1. amorphous In-Ga-Zn oxide (In:Ga:Zn = 1:3:2), O atom (bonded to 1 In, 1 Ga and 3 Zn at 2.01 to 2.31 Å), defect-free, quenched sample 3: HSE06 on r2SCAN geometries (remark: such values missed their lab check; a learned potential made the glass) NQCC C_Q for ¹⁷O 1.75 MHz
2. amorphous In-Ga-Zn oxide (In:Ga:Zn = 2:2:1), O atom (bonded to 1 In, 1 Ga and 2 Zn at 1.96 to 2.14 Å), defect-free, quenched sample 5: r²SCAN (remark: such values missed their lab check; a learned potential made the glass) NQCC C_Q for ¹⁷O 3.17 MHz, asymmetry parameter of the nuclear quadrupole interaction 0.58
3. low-density non-crystalline InGaZnO4 (mass density 5.24 g/cm³), O atom (bonded to 2 Ga and 1 Zn; 3.11 Å from the defect) at interstitial H (charge -1; as a hydroxyl; nearest metals Zn at 2.4 Å, Ga at 2.6 Å, In at 2.6 Å, In at 2.7 Å and Ga at 2.9 Å): r²SCAN (remark: such values missed their lab check; a learned potential made the glass; metals trap two of the electrons, and in HSE06 such forms are almost never as stable as charge +1) NQCC C_Q for ¹⁷O 4.54 MHz, asymmetry parameter of the nuclear quadrupole interaction 0.29
4. amorphous In-Ga-Zn oxide (In:Ga:Zn = 2:1:1), O atom (bonded to 2 In and 1 Ga; 3.11 Å from the defect) at interstitial H (charge +1; as a hydroxyl; nearest metals In at 2.5 Å, Ga at 2.7 Å, In at 2.7 Å, In at 2.8 Å and In at 3.1 Å): HSE06 on r2SCAN geometries (remark: such values missed their lab check; a learned potential made the glass) NQCC C_Q for ¹⁷O 4.58 MHz